Calculated properties

In experiments on SiC (4H, P63mc), the band gap is 3.2 eV (298 K). When SiC [Pbam] is calculated with HSE06, the theoretical electronic band gap is 3.33 eV. When tetragonal In2Zn4LiNaTe8 [P-42m, no. 111] is calculated with HSE06, the theoretical electronic band gap is 1.97 eV. We ran r2SCAN on monoclinic TaZr3O3NS4 [P21, no. 4] and found that its theoretical electronic band gap is 2.41 eV. We ran DD-RSH-CAM with spin-orbit coupling on tetragonal AlNaTe2 [I4/mcm, no. 140] and found that its theoretical electronic band gap is 2.22 eV. When monoclinic ScBiO4 [P2/c, no. 13] is calculated with G0W0 with spin-orbit coupling, the theoretical electronic band gap is 2.98 eV. When orthorhombic BeHgTe2 [Pmc21, no. 26] is calculated with r²SCAN+rVV10, the theoretical electronic band gap is 0.92 eV. We ran r2SCAN on rhombohedral HfNi3Cs2Te6 [R-3m, no. 166] and found that its theoretical electronic band gap is 0.40 eV. When tetragonal AlGaCdSiAs4 [I-4, no. 82] is calculated with r²SCANh, the theoretical electronic band gap is 1.89 eV. We ran HSE06 on triclinic Mo6ThSe2S6 [P-1, no. 2] and found that its theoretical electronic band gap is 1.27 eV. We ran r²SCANh on orthorhombic ordered In0.4Al0.6As [Imm2, no. 44] and found that its theoretical electronic band gap is 1.93 eV. When monoclinic CaLa4Pb2GeBi [C2/m, no. 12] is calculated with r2SCAN, the theoretical electronic band gap is 0.00 eV. We ran HSE06 on hexagonal ScTlSe2 [P63/mmc, no. 194] and found that its theoretical electronic band gap is 1.10 eV. We ran HSE06 on monoclinic InDyI3Br [P21/c, no. 14] (remark: 4f levels left out) and found that its theoretical electronic band gap is 3.02 eV. When Ga2S3 (Cc) is measured, the band gap is 2.8 eV. We ran HSE06 on monoclinic gallium sesquisulfide and found that its theoretical electronic band gap is 2.95 eV. When tetragonal LaOSe [I41/acd, no. 142] is calculated with HSE06, the theoretical electronic band gap is 1.40 eV. When tetragonal ordered Mg0.5Zn0.5Te [I-42d, no. 122] is calculated with G0W0 with spin-orbit coupling, the theoretical electronic band gap is 2.99 eV. When tetragonal disilicon carbide (Si2C) [P43212, no. 96] is calculated with r²SCANh, the theoretical electronic band gap is 1.76 eV. We ran HSE06 on trigonal PtOsRe8 [P-3m1, no. 164] and found that its theoretical electronic band gap is 0.00 eV. When tetragonal Ga5Pt [I4/mcm, no. 140] is calculated with r2SCAN, the theoretical electronic band gap is 0.00 eV. When orthorhombic CoTmCsS3 [Cmcm, no. 63] is calculated with r²SCAN+rVV10 (remark: 4f levels left out), the theoretical electronic band gap is 1.03 eV. We ran HSE06 on HfTiSnO6 [P21/c] and found that its theoretical electronic band gap is 4.54 eV. We ran r2SCAN on Ca5SnGeTe3 [Amm2] and found that its theoretical electronic band gap is 0.00 eV. When trigonal GdSiBO5 [P31, no. 144] is calculated with HSE06, the theoretical electronic band gap is 7.10 eV. We ran HSE06 on rhombohedral Sn2CaLi2Te4 [R-3m, no. 166] and found that its theoretical electronic band gap is 1.57 eV.